First-principles data

* Li-Ga compound LiGa [#227], on the lattice of LiAl: MACE-MPA-0 (machine-learned potential) (remark: without LO-TO splitting) highest-frequency Γ mode without LO–TO splitting 320 1/cm
* Ag-Au-Sn compound AgAuSn [#139]: DFT (PBEsol) V/N 19.7 A^3/atom
* HFeO2 [#31], +0.8% biaxial strain in the (001) plane: DFT (PBEsol) DOS within ~0.2 eV of EF 0.471 states/eV per atom, electron spin polarization in an energy window around EF -99.57 %, largest atomic spin magnetic moment 0.914 μ_B, strain energy Es 0.954 meV atom⁻¹, mean in-plane normal stress in the tension-positive convention 3.030 GPa; vs measured: unstrained HFeO2 (α (goethite), Pnma): ordered moment 4 μB (for Fe)
* TaSi2 (tantalum silicide) [#191]: DFT (PBEsol) (remark: doubtful) DOS within ~0.2 eV of EF 0.394 states/eV per atom, average band velocity magnitude at EF 9.088 10⁵ m/s
* BaPbTeSe [#160], +1% uniaxial strain along [0001]: DFT (PBE) lattice constant a 4.683 angstrom, unit-cell parameter c 23.18 angstrom, mass per unit volume 6.237 g/cm3, average nearest-neighbor distance 3.255 angstrom, shortest Pb–neighbor distance in the first coordination shell 3.242 angstrom, maximum first-shell bond length around lead 3.270 angstrom
* ZnSn3O4 (zinc tin oxide) [#99]: DFT (r2SCAN) (remark: doubtful) CBM effective mass 0.52 m0
* V2S5 [I4/mmm]: DFT (PBE) mass per unit volume 2.111 g/cm3, average nearest-neighbor distance 2.209 angstrom, lattice constant a 6.147 angstrom, unit-cell parameter c 10.92 angstrom, closest interatomic contact involving vanadium 2.157 angstrom; vs measured: V2S5 (phase not stated): density 3 g/cm³ (288 to 298 K)
* HfTiN2 [P4/mmm], +2% biaxial strain in the (001) plane, other dimensions held: PW91 DOS within ~0.2 eV of EF 0.426 states/eV per atom, average band velocity magnitude at EF 7.127 10⁵ m/s
* ordered Hf0.5Zr0.5O2 [#88], +0.8% uniaxial strain along [001]: PET-MAD-S 1.6 (machine-learned potential) V/N 11.3 A^3/atom
* LiTaF3 (lithium tantalum fluoride) [#194]: DFT (PBEsol) DOS within ~0.2 eV of EF 0.896 states/eV per atom
* Li2TaNbN2Cl2 [P-6m2]: optB88-vdW DOS within ~0.4 eV of EF 0.424 states/eV per atom
* BaSrBi4O12 (barium strontium bismuth oxide) [#10]: PBE+D3 V/N 17.6 A^3/atom
* TiNbGe2 [Cmmm], -1.5% biaxial strain in the (001) plane: DFT (r2SCAN) DOS within ~0.2 eV of EF 0.469 states/eV per atom, average band velocity magnitude at EF 4.475 10⁵ m/s, strain energy Es 4.347 meV atom⁻¹, mean in-plane normal stress in the tension-positive convention -2.826 GPa
* ordered InP0.5As0.5 [#115]: GW (G0W0 from PBE) theoretical E_gap 0.58 eV
* HgPbO3 (mercury lead oxide) [#155], +1% biaxial strain in the (0001) plane: DFT (r2SCAN) V/N 14.8 A^3/atom
* In6As5Sb [#156], -4.5% biaxial strain in the (11-20) plane, other dimensions held: DFT (PBEsol) average nearest-neighbor distance 2.566 angstrom, shortest Sb–neighbor distance in the first coordination shell 2.681 angstrom, maximum first-shell bond length around antimony 2.717 angstrom